[GAM] NbAu4Ag in P4/mmm: computed energy band gap = 0.00 eV
[WC] AuHf3 in P4/mmm, No. 123 (remark: doubtful: it includes the strain energy of another functional's geometry): heat of formation = -0.32 eV atom⁻¹
[PBEsol+D3] Br2Cd, nanosheet: E_vac − E_VBM = 7.34 eV
[DFT-HSE06] MoSi2-type Ti2Zn: density of states N(E) averaged over approximately EF ± 0.4 eV = 0.545 states/eV per atom
[DFT-PBEsol] SnTe2Zn in P-3m1, No. 164, superlattice period 3 + 3: heat of formation = -0.21 eV atom⁻¹
[DFT-PBEsol] Sc4CoZnAl2 in R-3m: density of states N(E) averaged over approximately EF ± 0.4 eV = 0.588 states/eV per atom, spin polarisation in the vicinity of the Fermi level = 10.07 %, largest atomic spin magnetic moment = 0.863 μB
[rigid-ion Morse (force field)] ordered Ba0.5Sr0.5O in P-6m2, No. 187, superlattice period 1 + 1: G_VRH = 30.95 GPa, aggregate Young's modulus Y (VRH) = 79.84 GPa, isotropic Poisson ratio (VRH) = 0.290, speed of sound (longitudinal, polycrystalline) = 4.307 km s⁻¹, transverse acoustic velocity vT in polycrystalline form = 2.344 km s⁻¹, elastic Debye temperature θD = 292.1 K
[DFT-r2SCAN] Zn3Ir3Co2 in Pmmm, 1 + 1 superlattice: density of states N(E) averaged over approximately EF ± 0.4 eV = 0.763 states/eV per atom, spin polarisation in the vicinity of the Fermi level = -44.86 %, largest atomic spin magnetic moment = 2.171 μB
[PBEsol+DMFT] Co2GaMo in I4/mmm, No. 139: computed energy band gap = 0.00 eV
[DFT-HSE06] ordered Sr0.5Ca0.5GeO3 in P4/mmm, No. 123, superlattice period 1 + 1: ρ_calc = 5.746 g cm⁻³, nearest-neighbor distance averaged over all atoms = 2.036 Å, unit cell dimension a = 5.325 Å, lattice parameter c = 3.760 Å, Ca–neighbour distance averaged over the 12 closest atoms = 2.649 Å, Sr–neighbour distance averaged over the 12 closest atoms = 2.674 Å
[rev-vdW-DF2] HfS4Sn in C2/m, No. 12: computed energy band gap = 0.00 eV
[MACE-MPA-0 (machine-learned potential)] Pt3PdCoNiSi3Ge3 in P1, 2 + 2 superlattice: heat of formation = -0.39 eV atom⁻¹
[DFT-r2SCAN] LuN4Ta2Y in P-6m2, No. 187, superlattice period 2 + 2: heat of formation = -1.71 eV atom⁻¹
[DFT-HSE06] N2Sc3Y3Zn2 in R-3m, No. 166, superlattice period 1 + 1 (remark: doubtful: it includes the strain energy of another functional's geometry): heat of formation = -0.95 eV atom⁻¹
[PET-OMat-S (machine-learned potential)] Co2Si2Ti in I4/mmm, No. 139: bulk modulus B = 174 GPa
[rSCAN] ordered LiAuSe0.5S0.5 in Amm2, No. 38, superlattice period 1 + 1: hole effective mass (harmonic mean over directions) = 0.491 m₀
[DFT (LDA)] FeNbV in Pmmn, No. 59, superlattice period 2 + 2: bulk modulus B = 236 GPa
[PET-OMAD-S (machine-learned potential)] ordered CdSi0.5Ge0.5N2 in I-4, No. 82, superlattice period 1 + 1: bulk modulus B = 167 GPa
[PET-OMat-S (machine-learned potential)] CdCsS3Sc in Cmcm, No. 63: heat of formation = -1.32 eV atom⁻¹
[SevenNet-l3i5 (machine-learned potential)] AgAsCuO2PTh2 in Pmm2, No. 25, superlattice period 1 + 1: atomic volume = 17.3 A^3/atom
[DFT-r2SCAN] CuSiZr in Pnma, No. 62: atomic volume = 15.4 A^3/atom
[DFT-r2SCAN] ordered K0.5Rb0.5GdSeS in Pm, No. 6, superlattice period 2 + 2 (remark: doubtful: it includes the strain energy of another functional's geometry): heat of formation = -2.05 eV atom⁻¹
[GW (G₀W₀@PBEsol)] ordered Mg0.75Zn0.25Se0.5S0.5 in Pm, No. 6, superlattice period 2 + 2: median ħω of optical transitions = 7.752 eV
[HSE06+D3] Br2Cl2Zr in P2/c, No. 13: atomic volume = 32.5 A^3/atom
[vdW-DF-cx] AuPdSn8 in C222, No. 21, superlattice period 1 + 1 (remark: doubtful: it includes the strain energy of another functional's geometry): heat of formation = -0.17 eV atom⁻¹
[PET-OMat-S (machine-learned potential)] CoCrCuIn in P4/nmm, No. 129, superlattice period 1 + 1: atomic volume = 14.0 A^3/atom
[DFT-r2SCAN] Hf3Nb3Si2 in R32, No. 155, superlattice period 1 + 1: ρ_calc = 10.13 g cm⁻³, nearest-neighbor distance averaged over all atoms = 2.678 Å, unit cell dimension a = 7.383 Å, lattice parameter c = 9.063 Å, Nb–neighbour distance averaged over the 14 closest atoms = 3.029 Å, Hf–neighbour distance averaged over the 14 closest atoms = 3.043 Å
[PET-OMAD-S (machine-learned potential)] Cd2Mg4S2SeTe3 in Cm, No. 8: heat of formation = -0.86 eV atom⁻¹
[DFT-HSE06] BaSe2Sr2Te in Cc, No. 9: atomic volume = 35.0 A^3/atom
[r2SCAN+SOC] AlRe2V2W in Imm2, No. 44, superlattice period 1 + 1: atomic volume = 14.8 A^3/atom
[MS-PBEl] Co2TaTi in P4/mmm, No. 123, superlattice period 1 + 1 (remark: doubtful): heat of formation = -0.39 eV atom⁻¹
[DFT-PBEsol] In2Rh in P4/mmm, No. 123: atomic volume = 20.8 A^3/atom